Calculated properties

Q: What does HSE06+rVV10 on r2SCAN+rVV10 geometries give for one K atom on a free-standing 1H-WS2 sheet missing one complete WS_6 trigonal prism (remark: the same calculation in r2SCAN+rVV10 missed its lab check; the empty opening is metastable)?
A: The −ΔE_ads at the most stable site, relative to the free atom is 3.38 eV, the energy at the top of the pass-through barrier, relative to the atom far from the sheet is -2.05 eV, the ΔE at the most stable site, relative to an adatom on the defect-free sheet is -1.98 eV and the energy of the penetration transition state referenced to the adatom on the pristine sheet is -0.65 eV.

Q: What does r2SCAN+rVV10 give for one W atom on free-standing pristine graphene sheet under 4% biaxial tension (remark: this method missed its lab check)?
A: The −ΔE_ads at the most stable site, relative to the free atom is 0.85 eV, the energy at the top of the pass-through barrier, relative to the atom far from the sheet is 2.79 eV, the ΔE at the most stable site vs. bulk W is 7.51 eV and the energy at the through-sheet saddle point with respect to bulk tungsten is 11.15 eV.

Q: What does rev-vdW-DF2 give for one Ru atom on a substrate-free 1H-TaS2 single layer with an isolated S vacancy in the upper atomic plane of S (remark: the same calculation in r2SCAN+rVV10 missed its lab check)?
A: The −ΔE_ads at the most stable site, relative to the free atom is 5.77 eV, the energy at the top of the pass-through barrier, relative to the atom far from the sheet is -3.61 eV, the ΔE at the most stable site vs. bulk Ru is 1.39 eV, the energy at the through-sheet saddle point with respect to bulk ruthenium is 3.55 eV, the ΔE at the most stable site, relative to an adatom on the defect-free sheet is -0.47 eV and the energy of the penetration transition state referenced to the adatom on the pristine sheet is 1.69 eV.

Q: What does r²SCAN give for the Ni-O pair (Ni on Cu's site and interstitial O) in Cu (space group Fm-3m) (108-site supercell, 1.87 Å apart, sharing 4 host neighbours, O beside 5 Cu) (remark: not checked against measurements)?
A: The binding energy (positive for attraction) is 0.088 eV.

Q: What does RPBE on r2SCAN+rVV10 geometries give for one Na atom on free-standing monolayer 1H-WSe2 with one W vacancy (remark: the same calculation in r2SCAN+rVV10 missed its lab check)?
A: The −ΔE_ads at the most stable site, relative to the free atom is 1.94 eV, the energy at the top of the pass-through barrier, relative to the atom far from the sheet is -0.80 eV, the ΔE at the most stable site, relative to an adatom on the defect-free sheet is -1.76 eV and the energy of the penetration transition state referenced to the adatom on the pristine sheet is -0.63 eV.

Task: estimate the rev-vdW-DF2 on r2SCAN+rVV10 geometries result for one titanium atom on a suspended hexagonal BN single layer with one nitrogen monovacancy (remark: the same calculation in r2SCAN+rVV10 missed its lab check; a lower state that displaces an atom of the sheet isn't counted).
Answer: −ΔE_ads at the most stable site, relative to the free atom 3.31 eV and ΔE at the most stable site, relative to an adatom on the defect-free sheet -2.40 eV

Task: estimate the HSE06+rVV10 on r2SCAN+rVV10 geometries result for one Mo atom on free-standing pristine graphene sheet under 6% biaxial tension (remark: the same calculation in r2SCAN+rVV10 missed its lab check).
Answer: −ΔE_ads at the most stable site, relative to the free atom 0.93 eV and energy at the top of the pass-through barrier, relative to the atom far from the sheet 2.47 eV

Task: estimate the PBEsol on rescaled r2SCAN geometries result for interstitial O paired with Mn substituting for Al in Al (space group Fm-3m, cubic) (4.35 Å pair in a 108-site cell, 1 host atom common to both first shells, O–Al coordination number 4) (remark: not checked against measurements; takes r2SCAN's k-mesh correction, which is too large for this functional; may not be converged with the k-mesh).
Answer: binding energy (positive for attraction) 0.052 eV

Task: estimate the rev-vdW-DF2 on r2SCAN+rVV10 geometries result for single Ru atom on free-standing ML 1H-MoSe2 with one empty Se column (remark: the same calculation in r2SCAN+rVV10 missed its lab check).
Answer: −ΔE_ads at the most stable site, relative to the free atom 4.91 eV, energy at the top of the pass-through barrier, relative to the atom far from the sheet -3.75 eV, ΔE at the most stable site, relative to an adatom on the defect-free sheet -2.11 eV and energy of the penetration transition state referenced to the adatom on the pristine sheet -0.94 eV

Q: What does HSE06+rVV10 on r2SCAN+rVV10 geometries give for Au adatom on free-standing graphene with a divacancy having 4 edge C atoms substituted by O (remark: the same calculation in r2SCAN+rVV10 missed its lab check)?
A: The −ΔE_ads at the most stable site, relative to the free atom is 0.80 eV, the energy at the top of the pass-through barrier, relative to the atom far from the sheet is 1.80 eV, the ΔE at the most stable site, relative to an adatom on the defect-free sheet is -0.49 eV and the energy of the penetration transition state referenced to the adatom on the pristine sheet is 2.11 eV.

Q: What does r2SCAN+rVV10 give for single Re adatom on a free-standing pristine 1T-SnS2 monolayer (remark: this method missed its lab check; may not be converged; a second code binds it more weakly)?
A: The −ΔE_ads at the most stable site, relative to the free atom is 7.30 eV and the energy at the top of the pass-through barrier, relative to the atom far from the sheet is -3.24 eV.

Q: What does HSE06+rVV10 on r2SCAN+rVV10 geometries give for one W atom on a free-standing 1H-WS2 sheet with an O impurity on one S site of the upper surface (remark: the same calculation in r2SCAN+rVV10 missed its lab check; a lower state that displaces an atom of the sheet isn't counted)?
A: The −ΔE_ads at the most stable site, relative to the free atom is 3.33 eV and the ΔE at the most stable site, relative to an adatom on the defect-free sheet is -1.98 eV.

Task: estimate the rev-vdW-DF2 on r2SCAN+rVV10 geometries result for single Mo atom on free-standing ML 1H-WSe2 with a pair of nearest-neighbour vacant Se columns (remark: the same calculation in r2SCAN+rVV10 missed its lab check).
Answer: −ΔE_ads at the most stable site, relative to the free atom 5.31 eV, energy at the top of the pass-through barrier, relative to the atom far from the sheet -4.14 eV, ΔE at the most stable site, relative to an adatom on the defect-free sheet -4.48 eV and energy of the penetration transition state referenced to the adatom on the pristine sheet -3.31 eV

Q: What does r2SCAN+rVV10 give for Sb/h-BN free-standing monolayer with a pentagon-heptagon grain boundary, tilt angle 21.8°, homoelemental B-B bonds (one Sb atom) (remark: this method missed its lab check)?
A: The −ΔE_ads at the most stable site, relative to the free atom is 0.38 eV, the energy at the top of the pass-through barrier, relative to the atom far from the sheet is 5.78 eV, the ΔE at the most stable site vs. bulk Sb is 2.41 eV, the energy at the through-sheet saddle point with respect to bulk antimony is 8.57 eV, the ΔE at the most stable site, relative to an adatom on the defect-free sheet is -0.22 eV and the energy of the penetration transition state referenced to the adatom on the pristine sheet is 5.94 eV.

Q: What does r2SCAN+rVV10 give for an Hf atom adsorbed on divacancy-defective free-standing graphene (remark: this method missed its lab check)?
A: The −ΔE_ads at the most stable site, relative to the free atom is 8.66 eV, the energy at the top of the pass-through barrier, relative to the atom far from the sheet is -6.59 eV, the ΔE at the most stable site vs. bulk Hf is -1.97 eV, the energy at the through-sheet saddle point with respect to bulk hafnium is 0.09 eV, the ΔE at the most stable site, relative to an adatom on the defect-free sheet is -7.02 eV and the energy of the penetration transition state referenced to the adatom on the pristine sheet is -4.96 eV.

Q: What does r²SCAN give for interstitial H paired with Al substituting for Ir in Ir (space group Fm-3m, cubic) (108-site supercell, pair separation 2.14 Å, 4 common host neighbors, H coordinated by 5 Ir) (remark: not checked against measurements)?
A: The binding energy (positive for attraction) is 0.025 eV.

Task: estimate the RPBE on rescaled r2SCAN geometries result for the Al–Al solute pair (both atoms on Ru lattice sites) in Ru (space group P63/mmc, hexagonal) (96 atoms in the defect-free supercell) (remark: the same calculation in r2SCAN missed its lab check on indium's pairs in Cu and Ag; the interaction reaches far, so further shells and periodic images may matter).
Answer: binding energy of the lowest-energy configuration found (positive = attractive) 0.085 eV

Q: What does rev-vdW-DF2 on r2SCAN+rVV10 geometries give for single Al atom on free-standing graphene with a six-atom vacancy (one ring removed) whose 6 edge atoms are substituted by O (remark: the same calculation in r2SCAN+rVV10 missed its lab check)?
A: The −ΔE_ads at the most stable site, relative to the free atom is 1.13 eV and the ΔE at the most stable site, relative to an adatom on the defect-free sheet is 0.01 eV.

Q: What does r2SCAN+rVV10 give for one iron atom on free-standing monolayer 1H-WSe2 with a vacancy of one tungsten and three of its selenium neighbours (cut from the upper face) (remark: this method missed its lab check)?
A: The −ΔE_ads at the most stable site, relative to the free atom is 5.14 eV, the ΔE at the most stable site vs. bulk Fe is -0.26 eV and the ΔE at the most stable site, relative to an adatom on the defect-free sheet is -3.86 eV.

Task: estimate the rev-vdW-DF2 on r2SCAN+rVV10 geometries result for single Ta atom on freestanding 1H-WS2 monolayer with two adjacent S vacancies in the top S layer (remark: the same calculation in r2SCAN+rVV10 missed its lab check).
Answer: −ΔE_ads at the most stable site, relative to the free atom 6.64 eV and ΔE at the most stable site, relative to an adatom on the defect-free sheet -4.40 eV

Task: estimate the rev-vdW-DF2 on r2SCAN+rVV10 geometries result for single Cu atom on freestanding pristine monolayer 1H-WSe2 (remark: the same calculation in r2SCAN+rVV10 missed its lab check).
Answer: −ΔE_ads at the most stable site, relative to the free atom 0.99 eV and energy at the top of the pass-through barrier, relative to the atom far from the sheet 1.36 eV

Q: What does r2SCAN+rVV10 give for free-standing monolayer 1T-PtSe2 with one Pt vacancy and one adsorbed Al atom (remark: this method missed its lab check; a much deeper state that heals the lattice may be missing; a lower state that displaces an atom of the sheet isn't counted)?
A: The −ΔE_ads at the most stable site, relative to the free atom is 4.62 eV, the ΔE at the most stable site vs. bulk Al is -0.89 eV and the ΔE at the most stable site, relative to an adatom on the defect-free sheet is -2.69 eV.

Task: estimate the rev-vdW-DF2 on r2SCAN+rVV10 geometries result for single Na adatom on a free-standing pristine 1T-PtSe2 monolayer (remark: the same calculation in r2SCAN+rVV10 missed its lab check).
Answer: −ΔE_ads at the most stable site, relative to the free atom 1.49 eV and energy at the top of the pass-through barrier, relative to the atom far from the sheet 2.29 eV

Q: What does RPBE on r2SCAN+rVV10 geometries give for single Rh atom on suspended monolayer h-BN with a B monovacancy, 2% biaxial tension applied (remark: the same calculation in r2SCAN+rVV10 missed its lab check)?
A: The −ΔE_ads at the most stable site, relative to the free atom is 7.87 eV, the energy at the top of the pass-through barrier, relative to the atom far from the sheet is -5.61 eV, the ΔE at the most stable site, relative to an adatom on the defect-free sheet is -7.14 eV and the energy of the penetration transition state referenced to the adatom on the pristine sheet is -4.88 eV.